Computed values

clean (-111)-oriented monoclinic HfO2 surface, surface Hf atom (bonded to 6 O, and to Br of the adsorbate; 1.1 Å below the adsorbate-free surface's top heavy atom) beside intact adsorbed HBr, at a coverage of 0.76/nm² by r2SCAN+rVV10 (remark: at best metastable, as a reacted form is lower) → distance from Hf to its nearest bonded O neighbour 2.03 Å, largest bond length d(Hf–O) 2.24 Å, Hf(surface)-Br(adsorbate) bond distance 3.05 Å